Calculated properties

We ran DFT-PBEsol on Mg$_5$S$_4$Te [R3m, No. 160] and found that its elastic stiffness c13 is 35.41 GPa, its elastic stiffness c33 is 82.69 GPa, its elastic stiffness c44 is 12.53 GPa, its Poisson's ratio (Voigt–Reuss–Hill average) is 0.361, its v$_L$ (polycrystal) is 5.320 km/s and its isotropic aggregate V$_S$ is 2.483 km/s. We ran evGW@r²SCAN on wolframite-type ScTaO4 [P2/c] and found that its calculated direct gap E$_g$,dir is 6.852 eV. We ran MACE-MPA-0 (machine-learned potential) on Ca$_4$Mg$_4$SnGe$_3$ [I4mm, No. 107] and found that its incompressibility is 44 GPa. We ran HISS on Zr$_3$Cu$_4$Ge$_2$ [P$\bar{6}$2m, No. 189] and found that its V/N is 16 A^3/atom. When Sc4Co [I4/m] (+1% biaxial strain in the (100) plane) is calculated with DFT-PBEsol (remark: without LO-TO splitting), the highest optical phonon frequency at Γ is 239 1/cm. We ran r²SCAN+rVV10 on W$_2$O$_2$Cl$_5$F [C2/m, No. 12] and found that its V/N is 23 A^3/atom. When La3Zn2Ga [P4/mmm] is calculated with DFT-HSE06, the calculated VBM–CBM gap is 0.0 eV. We ran DFT-r2SCAN on Mo$_2$CuGa [Pmmm, No. 47] and found that its density ρ is 9.426 g/cm³, its mean nearest-neighbor separation is 2.607 Å, its lattice constant a is 2.659 Å, its unit cell dimension b is 4.123 Å, its c-axis length is 5.226 Å and its mean bond length between the Mo site and its 12 nearest neighbours is 2.731 Å. We ran PET-MAD-S 1.6 (machine-learned potential) on WCo [Pmma, No. 51] (+0.75% biaxial strain in the (001) plane) and found that its lowest optical phonon frequency at Γ (imaginary shown as negative) is 44.25 1/cm. When SiGe$_4$C [P3m1, No. 156] is calculated with DFT (LDA), the electronic density of states near the Fermi level (within about 0.2 eV) is 0.090 states/eV per atom. We ran TPSS on InCu [Cmcm, No. 63] and found that its electronic density of states near the Fermi level (within about 0.2 eV) is 0.297 states/eV per atom and its average electron speed at the Fermi level is 11.51 10⁵ m/s. When RuSn$_2$ [I4/mcm, No. 140] is calculated with BEEF-vdW, the electronic density of states near the Fermi level (within about 0.2 eV) is 0.710 states/eV per atom.